harmonic transition-state theory on RPBE//rev-vdW-DF2 run on decomposition of surface-bound SiHOCH3 to surface-bound CH3O and SiH on silicon-terminated NbSi2(10-12) finished: common logarithm of the rate constant of the back reaction in s⁻¹ per site, at 300 °C and unit coverages = 7.0
r2SCAN run on Ge (Fd-3m), in shear on (001) along [100], other stresses relaxed finished: stored elastic energy under 21% shear deformation = 182.4 meV per atom, stored elastic energy under 23.6% shear deformation = 221.4 meV per atom, stored elastic energy under 24.5% shear deformation = 235.4 meV per atom, stored elastic energy under 26.2% shear deformation = 261.5 meV per atom, stored elastic energy under 28% shear deformation = 286.5 meV per atom